Calculated properties

tetragonal LaYZn2As2O2 (space group P4mm), vacant As site, Wyckoff site 1a, x = 0, y = 0, z = 0.46 by r2SCAN with HSE06 band edges => ZPL energy for hole capture by the 0 charge state 1.10 eV, d$_{FC}$ (hole capture, initial charge state 0) 0.31 eV, mean phonon energy of the q → q + 1 hole-capture transition with q = 0 19 meV, lower-bound estimate of the Huang–Rhys parameter S for hole trapping in charge state 0 15.7, classical barrier ΔE$_{b}$ for non-radiative hole capture in the 0 charge state 0.52 eV, PL peak position for radiative hole capture by the 0 charge state 0.80 eV
triclinic tantalum(IV) selenide (TaSe$_{2}$) (space group #2) by r2SCAN+rVV10 => monolayer electron affinity 4.97 eV, M$_{tot}$ (monolayer) 0.08 μB per formula unit, single-layer thickness (outermost atoms, center to center) 3.56 angstrom, monolayer strain on release from the crystal 0.0 %, interlayer spacing in the crystal 6.37 angstrom, shortest distance between atoms in adjacent layers 3.52 angstrom
monoclinic mercuric cyanamide (HgCN$_{2}$) (space group #14), (001) facet, N termination above N and C, from the bulk band edges by r2SCAN+rVV10 => E$_{vac}$ − E$_{VBM}$ 5.27 eV
2H-tungsten(IV) telluride, (0001) facet, Te termination above W by r2SCAN+rVV10 => E$_{surf}$ 0.20 J/m²
rhombohedral RhGeTe$_{3}$ (space group #148), tellurium-site bromine, in the growth limit that most favours this defect by r2SCAN+rVV10 with HSE06 band edges => formation energy ΔE$_{f}$ with the Fermi level at the center of the bandgap 1.47 eV
BaSnF6 (space group R-3), interstitial Sn by r2SCAN with HSE06 band edges (remark: further charges may be stable) => ZPL energy for hole capture by the 0 charge state 4.90 eV, d$_{FC}$ (hole capture, initial charge state 0) 1.48 eV, mean phonon energy of the q → q + 1 hole-capture transition with q = 0 36 meV, lower-bound estimate of the Huang–Rhys parameter S for hole trapping in charge state 0 41.5, classical barrier ΔE$_{b}$ for non-radiative hole capture in the 0 charge state 1.97 eV, PL peak position for radiative hole capture by the 0 charge state 3.42 eV
CaF2 (space group Fm-3m), La on Ca's site next to a vacancy of Ca by PBE0 => binding energy of the complex for La$_{Ca}$ (q = +1) + V$_{Ca}$ (q = -1) → (La$_{Ca}$–V$_{Ca}$) (q = 0) (energy released on pairing) 0.80 eV, binding energy of the complex for La$_{Ca}$ (q = +1) + V$_{Ca}$ (q = -2) → (La$_{Ca}$–V$_{Ca}$) (q = -1) (energy released on pairing) 1.17 eV
KBePO4 (space group Pna21), Ba on K's site, in the growth that favours it most by r2SCAN with HSE06 band edges (remark: further charges may be stable) => formation energy ΔE$_{f}$ with the Fermi level at the center of the bandgap 0.18 eV